Simulation summary

crystal & symmetry & system & functional & remark & result \\
\hline
Zr$_{3}$VIn$_{2}$C$_{2}$ & P3m1, no. 156 & - & HSE & doubtful: a missing or small moment may come from starting with too little spin, or none & density of states within about 0.4 eV of the Fermi energy 0.307 states/eV per atom \\
Fe$_{13}$Ge$_{3}$ & Pm$\bar{3}$m, no. 221 & - & r²SCAN & - & density of states within about 0.4 eV of the Fermi energy 0.667 states/eV per atom; spin polarization P close to the Fermi level -42.17 %; maximum spin magnetic moment on a single atom 2.763 μ_B \\
MgPtAgGa & F$\bar{4}$3m, no. 216 & (110) face, 8.9 Å thick film & MS-PBEl & doubtful: it includes the strain energy of another functional's geometry & surface energy 0.89 J/m² \\
Cr$_{2}$GaC MAX phase & - & O replacing C, 1 out of 8 & PBEsol+DMFT & - & highest long-lived on-site d-electron moment in the paramagnetic (PM) phase 1.844 μ_B; largest unscreened (instantaneous) d-shell local moment 2.630 μ_B \\
Sb$_{2}$Se & P$\bar{3}$m1, no. 164 & neutral B interstitial, Sb-rich environment, 36 atoms per supercell & r²SCAN+rVV10 & doubtful: it includes the strain energy of another functional's geometry & defect formation energy 2.30 eV \\
La$_{2}$PdAs$_{2}$ & P6$_{3}$/mmc, no. 194 & - & r²SCAN+SOC & - & density of states within about 0.4 eV of the Fermi energy 0.214 states/eV per atom \\
TiNi$_{2}$ZnAl$_{4}$ & I4/mmm, no. 139 & Zr replacing Ti, 1 out of 4 & HSEsol & - & density of states within about 0.4 eV of the Fermi energy 0.317 states/eV per atom \\
Au$_{2}$Ag$_{7}$InSn$_{2}$ & P3m1, no. 156 & neutral In-site vacancy, pure-element reservoirs, 48-atom supercell & GGA-PBEsol & doubtful & defect formation energy 0.20 eV \\
TlTaF6 & R-3m & neutral F vacancy, 24-atom cell & HSE & - & theoretical maximum gap around the Fermi energy 3.274 eV; theoretical electronic gap between occupied and empty levels 2.161 eV; net spin magnetization integrated over the cell 1 μ_B; maximum spin magnetic moment on a single atom 0.607 μ_B \\
Hf$_{2}$ZrCr$_{2}$N$_{5}$ & R$\bar{3}$m, no. 166 & neutral interstitial N, pure-element reservoirs, 40-atom supercell & MACE-MPA-0 (machine-learned potential) & - & defect formation energy 1.37 eV \\
Sc$_{2}$Ir$_{3}$Ga & P$\bar{3}$m1, no. 164 & Sn replacing Ga, 1 out of 6 & r²SCAN & - & length of lattice vector a 4.459 Å; unit cell dimension c 10.94 Å; average of the 8 shortest interatomic distances from the doping site 2.767 Å; atomic volume change ΔΩ/Ω$_{0}$ 1.191 % \\
MnCoFe$_{4}$Pt$_{2}$Pd$_{2}$Ni$_{2}$ & Pm, no. 6 & - & HSE & doubtful: it includes the strain energy of another functional's geometry & enthalpy of mixing ΔH$_{mix}$ from the Pm end members MnCoFe$_{6}$Pd$_{2}$Ni$_{2}$ and MnCoPt$_{6}$Pd$_{2}$Ni$_{2}$ -78.97 meV per atom \\
Si$_{2}$C & I$\bar{4}$m2, no. 119 & - & LDA & - & density of states within about 0.2 eV of the Fermi energy 0.164 states/eV per atom \\
rutile-type ZrO$_{2}$ & P4$_{2}$/mnm, no. 136 & neutral H interstitial, O-rich environment, 24 atoms per supercell & GGA-PBEsol & - & defect formation energy 1.69 eV \\
TiCuAl$_{2}$ & P1, no. 1 & neutral Cu-site vacancy, cell size N$_{atoms}$ = 36 & rev-vdW-DF2 & - & density of states within about 0.4 eV of the Fermi energy 0.674 states/eV per atom \\
ZrTi$_{5}$Fe$_{4}$Cu$_{2}$ & I4/mmm, no. 139 & - & GGA-PBEsol & - & formation enthalpy -0.27 eV per atom \\